an O vacancy with added Se near the interface of amorphous SiO2 on amorphous InGaZnO4, 1.3 Å into the amorphous InGaZnO4 from interface 1
functional: TASK
remark: one site in one model; a metastable level in HSE06; the passivant doesn't stay bonded at the defect; includes a wider rearrangement of the stack; an unsure charge correction; the same calculation in HSE06 missed its lab check
(+6/+5) charge transition level above the VBM of amorphous InGaZnO4: 1.17 eV

Zn_Al near the a-Al2O3/a-InGaZnO4 interface, site in the amorphous Al2O3 film, 2.0 Å off interface 2, CN = 4 (O)
functional: r²SCAN
remark: one site in one model; a metastable level in HSE06; the glass itself may hold the carrier; the same calculation in HSE06 missed its lab check
(0/-1) charge transition level above the VBM of amorphous InGaZnO4: 0.24 eV